Calculated properties

At the BEEF-vdW on rev-vdW-DF2 geometries level, an ordered monolayer of the thiol C12H10S (R-SH → RS* + ½ H2, R = biphenyl-4-yl) on bare Cu(111) (3.64 molecules per nm², 1 per cell) (remark: not checked against measurements; without the metal adatoms that real thiolates bind) shows a reaction energy per molecule (from the uncoated surface and the gas, negative if favourable) of -1.19 eV.
At the BEEF-vdW on rev-vdW-DF2 geometries level, an ordered monolayer of the carboxylic acid C19H38O2 (R-COOH → RCOO* + H*, R = octadecyl, H* on a surface anion) on clean α-Al$_2$O$_3$(0001) surface (packing density 3.41 molecules/nm², 2 per supercell) (remark: not checked against measurements) shows a reaction energy per molecule (from the uncoated surface and the gas, negative if favourable) of -3.45 eV.